First-principles data

monoclinic CdZn2Se3 in Cc, no. 9 by r2SCAN+rVV10 => shear modulus 23 GPa, Young's modulus 62 GPa
wittichenite-type Cu3SbS3 by DFT (r2SCAN) => shear modulus 17 GPa, Young's modulus 45 GPa
monoclinic Sc5NCl8 in C2/m, no. 12 by DFT (r2SCAN) => shear modulus 26 GPa, Young's modulus 64 GPa
stannite-type Cu2ZnSiSe4 by r2SCAN+rVV10 => shear modulus 31 GPa, Young's modulus 82 GPa
rhombohedral perovskite PrAlO3 by DFT (r2SCAN) => shear modulus 125 GPa, Young's modulus 311 GPa
monoclinic Na4MgSi2Se6 in C2, no. 5 by DFT (r2SCAN) => shear modulus 21 GPa, Young's modulus 51 GPa
GdMn6Ge6 in P6/mmm by DFT (r2SCAN) => shear modulus 95 GPa, Young's modulus 232 GPa
LiMn2(PO4)(P2O7) in C2 by DFT (r2SCAN) => shear modulus 38 GPa, Young's modulus 97 GPa
trigonal Mg3Au2In in P-3m1, no. 164 by DFT (r2SCAN) => shear modulus 23 GPa, Young's modulus 62 GPa
K2Cd3Te4 in Pnma by r2SCAN+rVV10 => shear modulus 11 GPa, Young's modulus 27 GPa
α-Bi2Ti4O11 by DFT (r2SCAN) => shear modulus 68 GPa, Young's modulus 172 GPa
CaSO3 in R-3 by DFT (r2SCAN) => shear modulus 15 GPa, Young's modulus 42 GPa
orthorhombic Hf2TiN in Immm, no. 71 by DFT (r2SCAN) => shear modulus 90 GPa, Young's modulus 229 GPa
GdAsTe in Pnma by DFT (r2SCAN) => shear modulus 45 GPa, Young's modulus 109 GPa
tetragonal MnPd4Au3 in I4/mmm, no. 139 by DFT (r2SCAN) => shear modulus 42 GPa, Young's modulus 116 GPa
lithium niobite (LiNbO2) by DFT (r2SCAN) => shear modulus 111 GPa, Young's modulus 272 GPa
orthorhombic Ca6Rh2In in Immm, no. 71 by DFT (r2SCAN) => shear modulus 21 GPa, Young's modulus 52 GPa
tetragonal ZrCuGe2 in P4/nmm, no. 129 by DFT (r2SCAN) => shear modulus 79 GPa, Young's modulus 196 GPa
triclinic Cu2Zn3(AsO4)4 in P1, no. 1 by r2SCAN+U => shear modulus 28 GPa, Young's modulus 71 GPa
Hf3Rh in I-42m by DFT (PBEsol) => shear modulus 26 GPa, Young's modulus 73 GPa
monoclinic Ge3Se4 in C2/m, no. 12 by DFT (r2SCAN) => shear modulus 24 GPa, Young's modulus 62 GPa
stannite Cu2HgGeTe4 in I-42m, no. 121 by r2SCAN+rVV10 => shear modulus 22 GPa, Young's modulus 59 GPa
double perovskite Ca2MnWO6 by r2SCAN+U => shear modulus 70 GPa, Young's modulus 180 GPa
hexagonal La3HfBi5 in P6_3/mcm, no. 193 by r2SCAN+rVV10 => shear modulus 33 GPa, Young's modulus 84 GPa